First-principles data

Compound  System  Method  Remark  Core-level F 1s binding energy (from the Fermi level, calibrated to one measured line) [eV]
adsorbate-free Mo(110)  F atom (bonded to W, and to Mo of the surface; one of 3 alike) of intact adsorbed WF6, 0.89 nm⁻² coverage  RPBE ΔSCF on r2SCAN+rVV10 geometries  its lab check passed, but had no case like this; partly dissociated, with a bond stretched by over 18%; at best metastable, as a reacted form is lower  684.72